Relaxed structures from a DFT study of interstitial C at the perfect 60° dislocation in C (Fd-3m)

They can include metastable forms and reference structures, such as a clean host or a free molecule. Learned potentials proposed many of the starting structures, and made any amorphous part.

The defect in the dipole's cell (C577), relaxed in r2SCAN:
577
Lattice="12.0139 -12.4428 -0.6618 14.2418 12.4428 0.4701 0 0 10.0687" pbc="T T T"
C 15.657 -0.239 -0.057
C 17.025 0.32 -0.052
C 12.992 -10.64 0.027
C 14.513 -10.136 0.044
C 10.168 -2.403 0.03
C 14.451 -2.345 0.021
C 11.54 -1.85 -0.009
C 15.855 -1.799 0.019
C 19.767 -1.38 0.018
C 10.173 -10.081 0.062
C 10.262 -8.552 0.099
C 14.612 -8.587 0.076
C 16.125 -8.093 0.108
C 11.713 -8.045 0.082
C 11.74 -6.506 0.091
C 16.132 -6.517 0.113
C 8.881 -6.014 0.147
C 13.185 -5.988 0.082
C 8.866 -4.512 0.131
C 13.144 -4.435 0.065
C 17.561 -4.401 0.133
C 10.26 -3.952 0.081
C 14.575 -3.907 0.063
C 18.706 -2.272 0.102
C 7.421 -2.125 0.141
C 7.448 -6.501 0.219
C 17.614 -5.986 0.152
C 19.029 -3.811 0.171
C 7.206 -0.685 0.198
C 6.018 -4.052 0.324
C 21.132 -1.531 0.344
C 4.588 -4.483 0.39
C 6.043 -2.594 0.358
C 25.535 -0.255 0.436
C 21.403 -0.025 0.433
C 3.34 -1.871 0.521
C 22.811 0.373 0.465
C 22.973 1.893 0.549
C 3.581 -0.316 0.632
C 0.782 0.256 0.639
C 5.088 0.116 0.695
C 20.223 2.551 0.701
C 20.24 4.014 0.734
C 21.674 4.455 0.669
C 5.445 1.66 0.755
C 18.81 6.47 0.837
C 18.869 2.019 0.883
C 7.198 2.152 0.905
C 7.137 3.78 0.884
C 8.639 4.363 0.931
C 17.396 4.466 0.914
C 8.61 5.98 0.913
C 17.381 5.98 0.904
C 19.112 0.551 0.987
C 10.328 1.784 1.045
C 11.756 2.337 1.046
C 16.082 2.381 1.028
C 11.651 3.896 1.002
C 15.993 3.927 0.975
C 13.094 4.424 0.999
C 13.065 5.978 0.984
C 10.108 6.508 0.956
C 14.52 6.495 0.972
C 14.561 8.039 0.984
C 10.137 8.095 0.965
C 16.019 8.548 0.965
C 11.667 8.584 0.996
C 11.808 10.137 1.032
C 16.128 10.092 1.007
C 13.318 10.638 1.047
C 9.229 -0.339 1.146
C 10.58 0.225 1.133
C 14.698 1.837 1.072
C 13.5 -0.264 1.184
C 14.893 0.278 1.17
C 10.835 -10.618 1.301
C 12.315 -10.113 1.299
C 12.415 -8.568 1.331
C 13.896 -8.059 1.336
C 13.918 -6.506 1.344
C 10.988 -4.455 1.341
C 15.338 -4.422 1.344
C 12.4 -3.92 1.316
C 12.291 -2.363 1.271
C 16.635 -2.305 1.345
C 9.44 -1.921 1.285
C 13.687 -1.826 1.257
C 17.824 -0.151 1.277
C 9.565 -8.032 1.38
C 9.591 -6.516 1.391
C 18.381 -6.501 1.437
C 11.02 -5.993 1.358
C 15.386 -5.991 1.359
C 8.163 -4.055 1.417
C 16.789 -3.876 1.368
C 8.127 -2.587 1.359
C 18.043 -1.723 1.362
C 6.73 -6.012 1.518
C 6.736 -4.535 1.531
C 19.852 -4.295 1.468
C 21.423 -3.793 1.542
C 21.598 -2.211 1.608
C 3.897 -3.95 1.687
C 3.967 -2.431 1.738
C 5.368 -2.017 1.701
C 23.158 -1.763 1.653
C 23.404 -0.209 1.708
C 24.89 0.276 1.719
C 20.602 0.526 1.656
C 22.301 2.422 1.847
C 7.131 -0.625 1.898
C 5.666 -0.5 1.935
C 1.439 -0.274 1.889
C 2.955 0.224 1.913
C 20.875 2.002 1.887
C 22.368 3.934 1.892
C 3.184 1.767 1.963
C 4.774 2.239 2.011
C 4.848 3.814 2.042
C 19.528 4.494 2.044
C 6.378 4.314 2.11
C 19.527 5.977 2.057
C 7.857 6.51 2.143
C 8.034 1.684 2.227
C 18.173 2.45 2.208
C 9.416 3.859 2.22
C 18.119 3.973 2.157
C 10.885 4.409 2.242
C 15.26 4.439 2.235
C 10.853 5.983 2.227
C 15.236 5.978 2.22
C 12.334 6.497 2.241
C 16.669 6.498 2.18
C 16.703 8.018 2.198
C 8.337 0.151 2.304
C 12.531 1.819 2.33
C 16.826 1.882 2.303
C 9.514 2.288 2.26
C 13.939 2.354 2.312
C 13.839 3.909 2.264
C 12.374 8.053 2.253
C 13.863 8.562 2.256
C 13.987 10.111 2.294
C 15.471 10.62 2.292
C 11.338 -0.287 2.426
C 12.726 0.257 2.412
C 12.992 -10.639 2.546
C 14.457 -2.342 2.548
C 11.54 -1.85 2.515
C 15.684 -0.236 2.477
C 17.081 0.336 2.474
C 10.162 -10.095 2.579
C 14.512 -10.134 2.562
C 10.255 -8.557 2.617
C 14.614 -8.583 2.594
C 16.129 -8.088 2.626
C 11.711 -8.049 2.6
C 11.739 -6.507 2.609
C 16.14 -6.507 2.631
C 13.186 -5.987 2.6
C 13.146 -4.434 2.584
C 10.261 -3.953 2.604
C 14.579 -3.904 2.584
C 10.169 -2.405 2.552
C 7.384 -2.046 2.571
C 15.87 -1.795 2.555
C 7.449 -6.502 2.739
C 8.883 -6.017 2.674
C 17.63 -5.973 2.671
C 8.868 -4.519 2.659
C 17.588 -4.369 2.652
C 19.093 -3.777 2.694
C 18.99 -2.179 2.656
C 6.021 -4.031 2.835
C 20.865 -1.644 2.834
C 4.59 -4.471 2.904
C 6.041 -2.555 2.86
C 21.15 -0.115 2.905
C 3.349 -1.871 3.045
C 25.539 -0.255 2.96
C 22.716 0.327 2.961
C 22.945 1.87 3.065
C 3.607 -0.323 3.166
C 5.189 0.117 3.233
C 0.78 0.256 3.16
C 20.228 2.54 3.237
C 21.675 4.454 3.19
C 5.478 1.662 3.278
C 20.241 4.012 3.257
C 7.194 2.146 3.423
C 7.139 3.779 3.404
C 8.639 4.362 3.448
C 17.389 4.492 3.422
C 8.61 5.978 3.43
C 17.378 5.995 3.413
C 18.811 6.482 3.35
C 18.882 2.015 3.509
C 16.074 2.391 3.543
C 11.648 3.895 3.519
C 15.989 3.937 3.488
C 13.093 4.423 3.516
C 13.064 5.978 3.501
C 10.107 6.507 3.471
C 14.519 6.495 3.488
C 14.56 8.04 3.502
C 10.13 8.093 3.479
C 16.02 8.548 3.482
C 11.662 8.582 3.514
C 16.13 10.092 3.528
C 10.533 0.224 3.639
C 10.317 1.781 3.56
C 14.694 1.842 3.586
C 11.751 2.334 3.563
C 11.802 10.135 3.557
C 13.317 10.637 3.57
C 9.14 -0.359 3.655
C 13.502 -0.261 3.696
C 14.89 0.28 3.683
C 10.826 -10.624 3.817
C 12.311 -10.115 3.816
C 12.414 -8.568 3.848
C 12.402 -3.92 3.834
C 12.294 -2.363 3.789
C 16.703 -2.296 3.843
C 9.42 -1.905 3.794
C 13.691 -1.826 3.775
C 17.905 -0.167 3.81
C 13.898 -8.058 3.853
C 9.567 -8.034 3.897
C 9.593 -6.52 3.909
C 13.921 -6.503 3.861
C 11.021 -5.994 3.875
C 15.394 -5.985 3.876
C 10.991 -4.455 3.858
C 15.35 -4.414 3.86
C 8.144 -4.015 3.92
C 16.815 -3.863 3.882
C 8.09 -2.501 3.861
C 18.193 -1.697 3.87
C 18.386 -6.499 3.955
C 6.732 -6.001 4.032
C 6.733 -4.522 4.043
C 19.868 -4.307 3.991
C 21.412 -3.809 4.065
C 21.511 -2.238 4.105
C 3.904 -3.944 4.205
C 5.413 -2.008 4.226
C 23.12 -1.766 4.152
C 23.354 -0.224 4.208
C 24.869 0.273 4.226
C 20.62 0.49 4.184
C 19.138 0.598 4.197
C 3.989 -2.423 4.26
C 1.436 -0.274 4.402
C 2.946 0.224 4.422
C 20.904 2.004 4.401
C 22.31 2.421 4.365
C 22.372 3.935 4.409
C 5.764 -0.533 4.514
C 3.183 1.768 4.475
C 4.776 2.242 4.524
C 4.85 3.817 4.557
C 6.379 4.316 4.626
C 19.524 4.516 4.556
C 19.528 5.992 4.571
C 18.131 2.566 4.715
C 9.414 3.855 4.737
C 18.093 4.036 4.662
C 10.851 5.982 4.744
C 15.236 5.983 4.737
C 7.86 6.507 4.662
C 16.668 6.506 4.697
C 16.706 8.024 4.715
C 8.034 1.662 4.756
C 12.531 1.82 4.846
C 16.808 1.908 4.808
C 9.513 2.28 4.779
C 13.938 2.356 4.828
C 13.838 3.911 4.781
C 10.884 4.407 4.76
C 15.257 4.444 4.752
C 12.332 6.496 4.758
C 12.369 8.052 4.77
C 13.861 8.561 4.774
C 13.984 10.11 4.811
C 15.467 10.619 4.808
C 11.337 -0.287 4.937
C 8.39 0.108 4.892
C 12.728 0.259 4.921
C 11.539 -1.849 5.026
C 15.66 -0.231 4.975
C 17.018 0.33 4.965
C 12.991 -10.64 5.062
C 10.159 -10.099 5.097
C 14.515 -10.135 5.079
C 10.254 -8.559 5.134
C 14.615 -8.583 5.111
C 16.131 -8.088 5.143
C 11.71 -8.049 5.117
C 11.739 -6.507 5.126
C 16.143 -6.505 5.148
C 13.187 -5.986 5.116
C 13.148 -4.433 5.099
C 10.26 -3.95 5.115
C 14.585 -3.901 5.098
C 10.167 -2.402 5.064
C 14.471 -2.341 5.054
C 15.897 -1.79 5.057
C 8.882 -6.011 5.181
C 17.634 -5.971 5.187
C 8.867 -4.51 5.165
C 17.599 -4.362 5.169
C 19.107 -3.776 5.216
C 19.03 -2.163 5.195
C 7.422 -2.123 5.176
C 7.206 -0.683 5.232
C 7.451 -6.493 5.253
C 4.588 -4.476 5.425
C 6.019 -4.048 5.359
C 6.044 -2.591 5.393
C 20.845 -1.654 5.364
C 21.194 -0.121 5.427
C 25.525 -0.257 5.472
C 22.711 0.315 5.483
C 3.342 -1.871 5.556
C 22.942 1.863 5.583
C 3.583 -0.316 5.666
C 5.089 0.116 5.73
C 0.78 0.256 5.675
C 20.223 2.579 5.732
C 21.677 4.465 5.702
C 5.446 1.66 5.79
C 20.244 4.036 5.764
C 19.056 0.672 5.909
C 18.837 2.118 5.929
C 7.199 2.151 5.94
C 7.137 3.779 5.918
C 17.379 4.514 5.941
C 8.611 5.975 5.948
C 17.372 6.006 5.936
C 18.808 6.482 5.87
C 11.65 3.897 6.037
C 15.985 3.943 6.007
C 8.639 4.361 5.966
C 13.093 4.425 6.034
C 13.064 5.978 6.018
C 10.106 6.506 5.991
C 14.519 6.496 6.006
C 14.56 8.039 6.018
C 10.127 8.091 6
C 16.019 8.548 5.999
C 11.655 8.582 6.031
C 16.13 10.091 6.041
C 10.328 1.785 6.08
C 14.694 1.844 6.104
C 11.755 2.338 6.08
C 16.071 2.395 6.059
C 11.779 10.134 6.066
C 13.308 10.637 6.081
C 9.229 -0.338 6.181
C 13.507 -0.261 6.219
C 10.58 0.226 6.168
C 14.903 0.286 6.204
C 10.825 -10.624 6.333
C 12.311 -10.115 6.332
C 12.401 -3.919 6.348
C 12.293 -2.361 6.301
C 16.701 -2.284 6.348
C 9.44 -1.92 6.32
C 13.692 -1.824 6.285
C 17.864 -0.114 6.257
C 12.414 -8.568 6.364
C 13.898 -8.058 6.369
C 9.562 -8.035 6.412
C 9.59 -6.517 6.425
C 13.921 -6.503 6.377
C 11.019 -5.994 6.391
C 15.394 -5.984 6.391
C 10.988 -4.454 6.374
C 15.35 -4.411 6.372
C 16.815 -3.859 6.393
C 8.127 -2.586 6.394
C 18.187 -1.674 6.379
C 18.385 -6.501 6.472
C 19.864 -4.309 6.512
C 8.163 -4.053 6.452
C 6.732 -6.006 6.553
C 6.737 -4.531 6.566
C 21.409 -3.808 6.592
C 21.507 -2.235 6.631
C 20.513 0.526 6.643
C 3.897 -3.948 6.723
C 5.368 -2.016 6.736
C 23.123 -1.765 6.67
C 23.352 -0.223 6.726
C 24.868 0.273 6.743
C 3.968 -2.43 6.773
C 7.132 -0.625 6.933
C 1.44 -0.275 6.922
C 2.956 0.224 6.946
C 20.861 1.995 6.899
C 22.288 2.413 6.872
C 22.363 3.931 6.922
C 5.666 -0.5 6.97
C 3.185 1.767 6.997
C 4.775 2.239 7.045
C 4.85 3.814 7.075
C 6.379 4.313 7.144
C 19.526 4.512 7.074
C 19.529 5.989 7.092
C 18.142 2.55 7.205
C 18.097 4.039 7.171
C 7.859 6.505 7.182
C 16.666 6.505 7.219
C 16.702 8.022 7.236
C 8.337 0.151 7.338
C 8.034 1.684 7.262
C 16.824 1.91 7.325
C 9.514 2.288 7.295
C 13.938 2.356 7.347
C 9.417 3.858 7.255
C 13.838 3.911 7.3
C 10.885 4.409 7.278
C 15.257 4.443 7.271
C 10.853 5.982 7.262
C 15.235 5.982 7.257
C 12.333 6.496 7.275
C 12.371 8.052 7.285
C 13.863 8.561 7.289
C 13.988 10.11 7.322
C 15.472 10.619 7.323
C 12.729 0.258 7.446
C 12.532 1.82 7.365
C 11.541 -1.85 7.546
C 11.339 -0.287 7.46
C 15.714 -0.225 7.509
C 17.133 0.368 7.494
C 12.991 -10.639 7.577
C 10.156 -10.096 7.61
C 14.512 -10.134 7.595
C 10.253 -8.558 7.649
C 14.613 -8.584 7.627
C 11.71 -8.049 7.632
C 11.738 -6.507 7.642
C 13.186 -5.987 7.632
C 13.146 -4.433 7.613
C 10.261 -3.953 7.637
C 14.579 -3.902 7.61
C 10.17 -2.405 7.585
C 14.459 -2.335 7.559
C 7.384 -2.045 7.606
C 15.875 -1.79 7.561
C 16.128 -8.089 7.659
C 16.138 -6.509 7.663
C 8.882 -6.018 7.707
C 17.627 -5.976 7.702
C 8.868 -4.519 7.693
C 17.582 -4.374 7.683
C 19.082 -3.779 7.727
C 18.941 -2.185 7.708
C 7.448 -6.503 7.772
C 4.59 -4.471 7.941
C 6.021 -4.031 7.871
C 6.041 -2.555 7.895
C 20.878 -1.634 7.9
C 21.108 -0.104 7.943
C 25.536 -0.256 7.982
C 22.698 0.332 7.987
C 3.349 -1.872 8.079
C 22.933 1.869 8.093
C 3.608 -0.323 8.2
C 0.779 0.256 8.187
C 20.214 2.517 8.242
C 21.673 4.452 8.219
C 5.189 0.117 8.267
C 5.478 1.661 8.312
C 20.241 4.011 8.281
C 18.836 2.155 8.403
C 7.139 3.779 8.439
C 18.811 6.481 8.388
C 7.194 2.145 8.458
C 15.989 3.937 8.525
C 8.639 4.362 8.484
C 17.388 4.495 8.461
C 8.61 5.977 8.467
C 13.065 5.977 8.536
C 17.377 5.997 8.456
C 10.107 6.507 8.509
C 14.519 6.495 8.525
C 14.561 8.039 8.537
C 10.131 8.093 8.519
C 16.02 8.547 8.519
C 11.665 8.582 8.545
C 10.318 1.781 8.594
C 14.697 1.842 8.619
C 11.752 2.333 8.598
C 16.076 2.389 8.576
C 11.649 3.895 8.554
C 13.093 4.423 8.552
C 11.812 10.136 8.571
C 16.131 10.091 8.563
C 13.32 10.637 8.589
C 9.14 -0.36 8.689
C 13.507 -0.261 8.726
C 10.533 0.224 8.672
C 14.901 0.281 8.715
C 10.831 -10.618 8.846
C 12.313 -10.113 8.847
C 12.294 -2.362 8.818
C 16.614 -2.314 8.837
C 9.421 -1.906 8.828
C 13.69 -1.824 8.801
C 12.414 -8.568 8.88
C 13.895 -8.06 8.886
C 9.565 -8.036 8.93
C 9.592 -6.521 8.943
C 13.917 -6.507 8.894
C 11.02 -5.995 8.909
C 15.384 -5.993 8.907
C 10.99 -4.456 8.891
C 15.334 -4.427 8.888
C 12.402 -3.92 8.866
C 16.779 -3.884 8.904
C 8.091 -2.503 8.895
C 18.005 -1.767 8.868
C 17.931 -0.196 8.911
C 18.381 -6.5 8.989
C 19.85 -4.292 9.027
C 8.144 -4.018 8.954
C 6.73 -6.007 9.066
C 6.732 -4.526 9.078
C 21.433 -3.79 9.112
C 21.646 -2.21 9.129
C 3.904 -3.947 9.241
C 23.175 -1.763 9.166
C 23.387 -0.208 9.231
C 24.882 0.278 9.249
C 3.988 -2.424 9.295
C 5.412 -2.009 9.261
C 20.679 0.512 9.285
C 1.435 -0.273 9.433
C 20.871 1.996 9.437
C 22.299 2.42 9.396
C 22.367 3.931 9.441
C 5.763 -0.534 9.548
C 2.945 0.224 9.455
C 3.182 1.768 9.508
C 4.775 2.242 9.558
C 4.848 3.815 9.591
C 19.526 4.497 9.589
C 19.527 5.98 9.606
C 19.355 -0.025 9.666
C 18.155 2.472 9.715
C 18.108 3.993 9.693
C 6.378 4.316 9.66
C 7.858 6.512 9.697
C 16.671 6.497 9.738
C 8.033 1.661 9.791
C 16.813 1.882 9.84
C 9.513 2.279 9.813
C 9.414 3.855 9.772
C 13.841 3.909 9.817
C 10.885 4.406 9.795
C 15.261 4.438 9.789
C 10.853 5.982 9.779
C 15.238 5.979 9.774
C 12.334 6.496 9.793
C 16.707 8.02 9.754
C 12.374 8.053 9.803
C 13.863 8.561 9.807
C 13.986 10.111 9.841
C 15.467 10.619 9.84
C 8.39 0.107 9.926
C 12.533 1.819 9.881
C 13.941 2.354 9.864
C 11.338 -0.288 9.969
C 12.729 0.258 9.954
